First-principles data

Q: What does ωB97M-V/SMD//B3LYP-D4 give for the second intermediate in the aqueous cleavage of the Hf-O bond of Hf(OSiH3)2(OH)-OSiH3 (a cluster model of a silicate of Hf) by H3PO4 (3 further explicit waters, etchant at 1 mol/L, a path on which the metal first binds the new group; at this point: with the bond whole and a new group other than water on the metal)?
A: The Wiberg bond order between the central Hf and the leaving O is 0.36, the IAO atomic charge at the Hf centre is 1.74 e and the partial charge on the leaving oxygen from intrinsic atomic orbital analysis is -0.85 e.